Calculated properties

At the r²SCAN level, TiMnAs (Pnma) shows a first-neighbor distance r(Mn–As) of 2.45 Å and a first-neighbor distance r(Ti–As) of 2.62 Å.

According to r2SCAN shifted to the HSE06 gap, VIrP (Pnma) has a calculated absorption onset relative to the band gap of 0.35 eV, a threshold energy for direct absorption of 10 per micrometer of 1.16 eV, a direct absorption coefficient at 589 nm of 58 per μm and a maximum theoretical PV efficiency for a 0.5-micrometer-thick absorber (direct absorption only) of 14.4 %.

According to r²SCAN, CaAu3Zn2 (Cmcm) has a Zn NQCC (absolute value) of 10.3 MHz and a maximum zinc nuclear quadrupole resonance (NQR) frequency of 3.09 MHz.

According to r²SCAN, the 99Ru Mössbauer spectrum of ZnRuNiHf (No. 47) has an isomer shift (IS) at the Ru site relative to Ru metal of -0.27 mm/s, an eQV_zz(Ru) of -0.73 mm/s, a main component V$_{zz}$ of the EFG tensor at Ru of -9.47 ×10²¹ V/m² and a η of the EFG at Ru of 0.40.

According to r²SCAN, SrRhPdGa2 (P4/nmm, #129) has an imaginary part of the interband dielectric function at 3 eV of 7.7 and an imaginary part of the interband dielectric function at 5 eV of 3.7.

At the r²SCAN level, Mg2SnS (R-3m) shows a formation energy from the elements of -0.86 eV per atom.

According to r²SCAN, ordered BaIn$_{0.25}$Ga$_{0.75}$ (No. 25) has a volume magnetization μ$_{0M}$ of 0.087 T and a spin polarization P at the Fermi energy of -14 %.

According to r²SCAN, PuBa$_{2}$Cs$_{2}$O$_{6}$ (No. 12) has a volume magnetization μ$_{0M}$ of 0.091 T.

According to r²SCAN, BiGa$_{2}$Au$_{2}$ (No. 139) has a real part of the relative permittivity at 633 nm of -18 and an ε$_{2}$ at 633 nm of 23.

At the r2SCAN+rVV10 level, SrHgGeSe4 (Ama2) shows a Ge NQCC (absolute value) of 13.3 MHz and a maximum germanium nuclear quadrupole resonance (NQR) frequency of 2.10 MHz.

According to r2SCAN with spin–orbit coupling, In$_{2}$AuCuTe$_{4}$ (No. 82) has a band gap E$_{g}$ including spin-orbit coupling (r2SCAN) of 0.00 eV.

At the r²SCAN level, ScMgCuS$_{3}$ (No. 11) shows a r2SCAN band gap without spin-orbit coupling of 0.71 eV.

According to r2SCAN+rVV10, NbS3-HP (P21/m) has a PDOS(E$_{F}$) of niobium 4d orbitals per eV per atom of Nb of 0.28 and a PDOS(E$_{F}$) of sulfur 3p orbitals per eV per atom of S of 0.049.

At the r²SCAN level, AuPd$_{3}$Ca$_{4}$ (No. 123) shows a Fermi-level density of states of 0.29 per eV per atom.

According to r²SCAN, TiPd6Cu5 (Cmmm) has a first-neighbor distance r(Pd–Cu) of 2.60 Å and a first-neighbor distance r(Ti–Pd) of 2.61 Å.

According to r²SCAN, HfCu$_{2}$SeS$_{2}$ (No. 12) has an electron effective mass m* of 0.79 m_e.

At the r2SCAN+U+rVV10 shifted to the HSE06 gap level, C$_{3}$H$_{7}$MnNO$_{7}$ (No. 19) shows a static refractive index n(0) of 1.54, a high-frequency dielectric constant ε$_{∞}$ of 2.38, a n(589 nm) of 1.56, a long-wavelength birefringence of 0.048, an optical birefringence at 589 nm of 0.050 and an Abbe number V$_{d}$ of 51.

At the r2SCAN+U level, A-site-ordered perovskite Cr$_{4}$Cu$_{3}$LaO$_{12}$ shows an elastic modulus c$_{11}$ of 407 GPa, an elastic modulus c$_{12}$ of 131 GPa and an elastic modulus c$_{44}$ of 115 GPa.

According to HSE, GdK$_{2}$F$_{5}$ (No. 62) has a calculated energy gap of 9.02 eV.

According to r2SCAN+rVV10, C$_{2}$H$_{8}$Cl$_{2}$MnN$_{4}$O$_{2}$ (No. 45) has a main component V$_{zz}$ of the EFG tensor at O of 13.0 ×10²¹ V/m², a η of the EFG at O of 0.75, an O NQCC (absolute value) of 8.05 MHz, a maximum oxygen nuclear quadrupole resonance (NQR) frequency of 2.22 MHz, a main component V$_{zz}$ of the EFG tensor at Cl of -4.71 ×10²¹ V/m² and a η of the EFG at Cl of 0.48.

According to r²SCAN, GaCr$_{5}$V$_{6}$ (No. 71) has a volume of 12.9 A^3/atom.

At the r²SCAN level, PtCu2Zn3 (P-3m1) shows an imaginary part of the interband dielectric function at 0.5 eV of 106, an imaginary part of the interband dielectric function at 0.75 eV of 33, an imaginary part of the interband dielectric function at 1 eV of 14, an imaginary part of the interband dielectric function at 1.25 eV of 9.1, an imaginary part of the interband dielectric function at 1.5 eV of 6.2 and an imaginary part of the interband dielectric function at 2 eV of 2.9.

At the r2SCAN+rVV10 level, TiCr$_{2}$K$_{2}$Te$_{6}$ (No. 12) shows an average Bader charge of K of 0.79 e, an average Bader charge of Cr of 1.04 e, an average Bader charge of Ti of 1.57 e and an average Bader charge of Te of -0.87 e.

At the r²SCAN level, Ir$_{3}$Mn (No. 139) (remark: metallic, and in good metals electrons carry most of the heat) shows a Pugh's ductility index (B/G) of 1.70, a v$_{l}$ of 5.21 km/s, a sound velocity v$_{T}$ (shear mode) of 2.99 km/s, an average sound speed v$_{avg}$ of 3.32 km/s, a Debye temp. of 411 K and a minimum lattice contribution to the thermal conductivity of 1.1 W/m·K.

According to r²SCAN, C$_{16}$H$_{12}$O$_{3}$ (No. 4) has a r2SCAN band gap without spin-orbit coupling of 1.79 eV.

According to r²SCAN, Lu$_{2}$BaF$_{8}$ (No. 12) has a calculated energy gap of 7.57 eV.

According to r2SCAN shifted to the HSE06 gap, 9R-ZnS has a static refractive index n(0) of 2.28, a high-frequency dielectric constant ε$_{∞}$ of 5.20, a n(589 nm) of 2.37, a long-wavelength birefringence of 0.012, an optical birefringence at 589 nm of 0.013 and an Abbe number V$_{d}$ of 20. Experiment gives ZnS (phase not stated) an electronic permittivity of 5.1. Experiment gives ZnS (wurtzite, P63mc) a size of the birefringence of 0.004 (single crystal, at 1400 nm). Experiment gives ZnS (β, cubic, F-43m) a refractive index of 2.368 (single crystal, at 589 nm).

At the r2SCAN+rVV10 level, C12H32Br2CoO10 (P-1) shows a G of 6.9 GPa, a Young's modulus of 17.9 GPa, a Poisson's ratio of 0.31, a mass density of 1.82 g/cc, a bulk modulus under hydrostatic loading of 14.9 GPa and a universal elastic anisotropy index of 0.85.

According to r²SCAN, Zn$_{8}$Ag$_{4}$Ge (No. 25) has an average Bader charge of Ag of -0.25 e, an average Bader charge of Zn of 0.16 e and an average Bader charge of Ge of -0.27 e.

At the r²SCAN level, Ag2Pd14Te9 (I4/m) shows a main component V$_{zz}$ of the EFG tensor at Ag of -5.06 ×10²¹ V/m² and a η of the EFG at Ag of 0.00.

According to r2SCAN+rVV10, Nb$_{6}$LaRbCl$_{18}$ (No. 146) has a formation energy from the elements of -1.87 eV per atom.

According to HSE, Yb4Si2O7S3 (I41/amd) has a calculated energy gap of 0.77 eV.